DFT results

According to PBEsol on r2SCAN geometries, potassium interstitial in amorphous W36Si14N50 (relaxed from the largest voids, mean over sites) (remark: not checked against measurements; a learned potential made the glass; the glass settled further at some sites) has an insertion energy relative to bulk K of -0.25 eV.

At the PBEsol on r2SCAN geometries level, Pd on Al's site in RhAl (space group Pm-3m) (remark: not checked against measurements; may not be converged with the cell's size) shows a solution energy of Pd relative to bulk Pd and bulk Al of 1.88 eV.

At the optB86b-vdW on r2SCAN geometries level, the Mo_{i} defect in IrSi (iridium silicide) (space group Pnma) (remark: not checked against measurements) shows a heat of solution of Mo from bulk molybdenum of 2.86 eV.

According to r2SCAN meta-GGA, one I atom captured by the N monovacancy in TaN (tantalum nitride) (space group P-62m) (I next to 5 Ta and 6 N, including the vacancy's formation, I taken from HI with release of H2, removed N referred to the pure element) (remark: not checked against measurements; the small cell strains the trapped impurity, raising its energy) has an energy of solution ΔE_sol (ZPE not included) of 13.07 eV and an E_sol (with ZPE) of 13.11 eV.

At the RPBE on r2SCAN geometries level, Mg on Nb's site in NbC (space group Fm-3m) (remark: not checked against measurements; the ideal crystal is unstable in this method) shows a solution energy of Mg relative to bulk Mg and bulk Nb of 1.81 eV.

According to r2SCAN meta-GGA, Ge on N's site in Nb2N (space group P-31m) (the lowest of the inequivalent sites) (remark: not checked against measurements) has an E_sol(Ge) vs. bulk Ge and N2 of 5.43 eV.

According to r2SCAN on r2SCAN+rVV10 geometries, one NH3 molecule in amorphous GeO2 (at one cell's lowest site, centred 2.49 Å from the nearest atom of the undisturbed glass, closest contact H to O 1.98 Å) (remark: not checked against measurements; a learned potential made the glass) has a solution energy E_sol (gas-phase reference, negative = bound) of -0.97 eV.

At the RPBE on rescaled r2SCAN geometries level, the Cl_{i} defect in NbB2 (niobium boride) (space group P6/mmm) (most stable site, Cl taken from Cl2 gas) (remark: not checked against measurements; the real crystal is probably full of vacancies, unlike this ideal one; the small cell strains the interstitial, raising its energy) shows an energy of solution ΔE_sol (ZPE not included) of 11.26 eV and an E_sol incl. r2SCAN ZPE of 11.33 eV.